Th2Ni5Ru3P [#38]
functional: PBE
ΔEf: -0.48 eV atom⁻¹

PdHfF8 [#12]
functional: r2SCAN+rVV10
ΔEf: -2.60 eV atom⁻¹

alpha-Ba2P2O7
functional: r2SCAN
ΔEf: -3.02 eV atom⁻¹

MgH2F4 [#14]
functional: r2SCAN+rVV10
ΔEf: -2.60 eV atom⁻¹